{"formula": "amorphous InGaZnO4", "case": "O atom (bonded to 1 In, 1 Ga and 1 Zn; to 1 In, 1 Ga and 2 Zn without the defect; 3.11 Å from the defect) at interstitial H (charge -1; as a hydroxyl; nearest metals Zn at 2.2 Å, Zn at 2.4 Å, In at 2.8 Å, Ga at 2.9 Å and Zn at 3.1 Å)", "xc": "HSE06 on r²SCAN geometries", "remark": "such values missed their lab check; a learned potential made the glass; metals trap two of the electrons, and in HSE06 such forms are almost never as stable as charge +1; includes a lasting rearrangement of the glass", "NQCC C_Q for ¹⁷O [MHz]": 5.16}